Calculated properties

Formula & Space group & Case & Theory & Result \\
\hline
Hf₂ZrAl₃ & Cmmm, no. 65 & - & r²SCAN & mean density of states in a window of roughly ±0.2 eV centred on E_F 0.669 states/eV per atom \\
RbAu₅ & P6/mmm, no. 191 & - & HSE06 & mean density of states in a window of roughly ±0.2 eV centred on E_F 0.207 states/eV per atom \\
Y₂VPt₃ & R3̄m, no. 166 & - & r²SCAN & mean density of states in a window of roughly ±0.2 eV centred on E_F 0.745 states/eV per atom; spin polarisation near the Fermi level 30.87 %; maximum site-projected spin moment 2.081 μB \\
VNi₅ & C2/m, no. 12 & - & PBEsol & mean density of states in a window of roughly ±0.2 eV centred on E_F 1.040 states/eV per atom; shear modulus (VRH average) 105.8 GPa; polycrystalline Young's modulus (Hill) 276.5 GPa; polycrystalline Poisson's ratio ν (Hill average) 0.308; longitudinal wave velocity of the polycrystalline aggregate 6.509 km s⁻¹; v_t (polycrystal) 3.431 km s⁻¹ \\
Ba2NaO3 & Immm & - & PBEsol & mean density of states in a window of roughly ±0.2 eV centred on E_F 1.536 states/eV per atom; shear modulus (VRH average) 20.19 GPa; polycrystalline Young's modulus (Hill) 54.76 GPa; polycrystalline Poisson's ratio ν (Hill average) 0.356; longitudinal wave velocity of the polycrystalline aggregate 4.116 km s⁻¹; v_t (polycrystal) 1.948 km s⁻¹ \\
ZrRuAu₂ & P4/mmm, no. 123 & - & r²SCAN+SOC & mean density of states in a window of roughly ±0.2 eV centred on E_F 0.178 states/eV per atom; average electron speed at the Fermi level 3.886 10⁵ m/s \\
Ti₂VAl₂ & Amm2, no. 38 & - & r²SCAN+rVV10 & mean density of states in a window of roughly ±0.2 eV centred on E_F 0.822 states/eV per atom \\
Ge₂Sn₄SiC & Amm2, no. 38 & uniaxial [100] strain of +1.6% & r²SCAN & mean density of states in a window of roughly ±0.2 eV centred on E_F 0.168 states/eV per atom; strain energy 1.710 meV/atom; uniaxial tensile stress (negative in compression) 1.404 GPa \\
BaAgGaSn₂ & I4̄m2, no. 119 & - & PBEsol & mean density of states in a window of roughly ±0.2 eV centred on E_F 0.312 states/eV per atom; isotropically averaged Drude plasma energy 3.296 eV; Drude ħω_p (ab-plane component) 3.527 eV; c-axis Drude plasma frequency 2.776 eV; directionally averaged resistivity–mean free path product 30.89 10⁻¹⁶ Ω m²; in-plane ρ_0 × λ (⊥ c) 27.09 10⁻¹⁶ Ω m² \\
TiTa2Ru & Immm & - & HSE06 & mean density of states in a window of roughly ±0.2 eV centred on E_F 0.405 states/eV per atom; average electron speed at the Fermi level 6.574 10⁵ m/s \\
La₄PAsSb₂ & P2/m, no. 10 & - & N12 & mean density of states in a window of roughly ±0.2 eV centred on E_F 0.168 states/eV per atom \\
TiMo₃ & Fm3̄m, no. 225 & - & r²SCAN+rVV10 & mean density of states in a window of roughly ±0.2 eV centred on E_F 0.777 states/eV per atom; average electron speed at the Fermi level 5.726 10⁵ m/s \\
Cu₂VTeS₃ & Cm, no. 8 & (001) biaxial strain, ε = +0.75% & mBEEF & mean density of states in a window of roughly ±0.2 eV centred on E_F 0.542 states/eV per atom \\
CrMn₂Si & Fm3̄m, no. 225 & - & mBEEF & mean density of states in a window of roughly ±0.2 eV centred on E_F 0.517 states/eV per atom; average electron speed at the Fermi level 2.156 10⁵ m/s \\
TaWMo₄ & Cmmm, no. 65 & - & HSE06 & mean density of states in a window of roughly ±0.2 eV centred on E_F 0.366 states/eV per atom \\
W₄RhAl₅ & P4/m, no. 83 & using the Ru₄RhAl₅ cell parameters & r²SCAN & mean density of states in a window of roughly ±0.2 eV centred on E_F 0.539 states/eV per atom \\